bare Ge(100), with buckled dimers (p(2×2)), reaction ZnEt* → Zn* + Et* (further dissociation; following ZnEt2 → ZnEt* + Et*; the grafted Zn is bonded to one Ge of the surface), 1.28 nm² simulation cell
functional: r2SCAN+rVV10
bond distance of the new C-Ge bond in the product state: 1.99 Å
bond distance of the new Zn-Ge bond in the product state: 2.56 Å

m-zirconium dioxide, pair made of a lanthanum substitutional on zirconium and a titanium substitutional on zirconium, charge 0, spin 1/2, about C1 symmetry, nucleus: Zr with 7 O at 2.02 to 2.36 Å, 2.18 Å from the atom with the most spin
functional: DD-PBE0 on HSE06 geometries
remark: a lower, rearranged state exists; the isotropic part is numerically unsure by about 3 MHz; the isotropic part lacks core polarization
isotropic hyperfine parameter a for zirconium-91: 11.9 MHz

one zirconium atom on an unsupported 1T-PtSe$_{2}$ monolayer with two selenium vacancies, one on each side, at the closest possible distance
functional: HSE06+rVV10 on r2SCAN+rVV10 geometries
remark: the same calculation in r2SCAN+rVV10 missed its lab check; may not be converged
E$_{TS}$ (through-sheet penetration, free atom = 0): -7.11 eV
energy at the top of the pass-through path measured from the adatom state on the pristine monolayer: -3.52 eV

BiSbTe$_{3}$ in P2/m, monoclinic, interstitial carbon, chemically ordered alloy
functional: r2SCAN+rVV10
remark: this charge state isn't settled
d$_{NN}$(C–Te) at q = +3: 2.08 Å
d$_{NN}$(C–Te) at q = -2: 2.11 Å

amorphous indium gallium oxide with an atomic In:Ga ratio of 1:1, O atom (bonded to 3 In; 3.03 Å from the defect) at an O vacancy (charge 0; the missing O was bonded to 2 In and 2 Ga; nearest metals In at 2.0 Å, Ga at 2.0 Å, Ga at 2.4 Å, In at 2.9 Å and In at 3.4 Å)
functional: LAK on r2SCAN geometries
remark: such values missed their lab check; a learned potential made the glass
C_Q(¹⁷O): 4.02 MHz

OH-terminated amorphous InGaZnO$_{4}$ (6.9 OH nm⁻²), O atom (in C4H13N2OSn; bonded to H and Sn; donating an H bond to O) of the adsorbed product of the step O-Sn(NMe2)3* + H2O → O-Sn(NMe2)2(OH)* + HNMe2 (earlier: Sn(NMe2)4 binds at O-H and loses NMe2 as HNMe2), at a coverage of 0.86/nm²
functional: r2SCAN ΔSCF on r2SCAN+rVV10 geometries
remark: not checked against measurements; one small patch, and a learned potential made the glass; the surface is metastable, as it has a lower form; the product may have lower forms
XPS chemical shift of O 1s vs. O bonded to 2 H in H$_{2}$O(g): -4.57 eV
O 1s BE shift, initial-state part (reference: O bonded to 2 H in gas-phase H$_{2}$O): -1.27 eV
final-state component ΔE$_{final}$ of the O 1s shift from O bonded to 2 H in H$_{2}$O gas: -3.30 eV

Ga-vacancy defect near the interface of a pseudomorphically strained Al$_{0.5}$Ga$_{0.5}$N epilayer on GaN(0001), 4.1 Å into Al$_{0.5}$Ga$_{0.5}$N from interface 1, Ga-face (0001) GaN against Al$_{0.5}$Ga$_{0.5}$N, site bonded to 4 N
functional: HSE06
remark: one site in one model; a broken-symmetry spin state
spin-only total magnetic moment of the supercell, charge state +1: 0.00 μB
shortest N···N separation across the vacancy, charge state +1: 3.56 Å
highest Hirshfeld atomic spin density, on N, q = +1: -0.74 μB

rhodium silicide (RhSi) in Pnma, orthorhombic
functional: r2SCAN
mean net atomic charge of Rh from Bader (QTAIM) analysis: -0.81 e
mean net atomic charge of Si from Bader (QTAIM) analysis: 0.81 e

hydroxylated rutile SnO2(110), with 4.7 terminal OH and 4.7 bridging OH per nm², ordered monolayer of the aminosilane C14H16F17NSi (O-H* + R-SiMe2(NMe2) → O-SiMe2R* + HNMe2, R = 1H,1H,2H,2H-perfluorodecyl), 2.33 molecules per nm², 1 per cell
functional: BEEF-vdW on rev-vdW-DF2 geometries
remark: this kind of calculation missed its lab check; sensitive to the slab's thickness; such changes were mostly too negative
surface-dipole contribution to the work function change on coating (vacuum-level step, no band bending): 0.50 eV

Ga-site Sn near the a-Al$_{2}$O$_{3}$/a-InGa$_{3}$Zn$_{2}$O$_{8}$ interface, 0.7 Å from interface 1 in a-InGa$_{3}$Zn$_{2}$O$_{8}$, coordinated by 4 O
functional: HISS
remark: one site in one model; the glass itself may hold the carrier; includes a wider rearrangement of the stack; not converged with the cell's size; the same calculation in HSE06 missed its lab check
+1/-1 CTL referenced to the VBM of amorphous InGa$_{3}$Zn$_{2}$O$_{8}$: 3.49 eV

a-SiC:H with 42 at.% H (modeled as Si$_{40}$C$_{44}$H$_{60}$), reaction Si-H + H2S → Si-SH + H2 of one molecule with one Si-H bond, r(Si–H) = 1.49 Å, one bond selected for low E$_{product}$, attacked Si CN = 1 (H) + 3 (C), leaving H CN = 1 (Si)
functional: transition-state theory on r2SCAN+rVV10
remark: not checked against measurements; the glass is a bond-switching model; may be several orders of magnitude too high; no tunnelling or back reaction
intrinsic rate constant at 25 °C with the molecule in place at the bond (log10 of the value in s⁻¹): -7.9
log10 of the reaction rate per bond in s⁻¹ at 25 °C, in equilibrium with the gas at 1 bar: -28.5

4H-SiC in P63mc, vanadium (V, which isn't a vacancy) on Si's site next to interstitial C, 4H polytype, charge +2, spin 1/2, on the quasi-cubic site of Si, about Cs symmetry, nucleus: C with 1 C at 1.44 Å and 3 Si at 1.90 to 1.99 Å, 2.92 Å from the atom with the most spin
functional: r2SCAN on HSE06 geometries
remark: in a test radical the isotropic part was over 25% off the all-electron value
¹³C Fermi contact term a: -2.08 MHz
¹³C anisotropic hyperfine parameter b (A∥ = a + 2b): 4.12 MHz